Calculated properties

We ran transition-state theory on r²SCAN+rVV10 on a Zn adatom on Cu(100) (remark: this method missed its lab check on barriers; the prefactor is assumed, and may be tenfold off) and found that its site-exchange rate per path with a top-layer atom, 25 °C is 0.00094 s⁻¹, its site-exchange rate per path with a top-layer atom, 100 °C is 1.3 s⁻¹, its site-exchange rate per path with a top-layer atom, 250 °C is 4800 s⁻¹ and its site-exchange rate per path with a top-layer atom, 400 °C is 460000 s⁻¹.